{"formula": "CCO(a) → CO(a) + C(a) on the rhodium (211) surface", "xc": "r2SCAN+rVV10//rev-vdW-DF2", "remark": "not checked against measurements; the slab's lower magnetic state isn't used", "ΔE of reaction with adsorbates at infinite separation [eV]": -1.08}